With DFT (r2SCAN), we obtain for a Si dangling bond (backed by two O and one Si) near the interface of SiO2 on Si(111) (1.4 Å into the amorphous SiO2 from interface 1, total charge 0, reaction: Si• + HF → Si-F + H) (remark: one path at one site in one model; the released atom ends up bonded, not free; not checked against measurements) an energy of the reaction-path starting point relative to the neutral dangling bond and HF at infinite separation of -0.21 eV and an energy at the top of the minimum-energy path relative to the unreacted neutral dangling bond and isolated HF of -0.10 eV.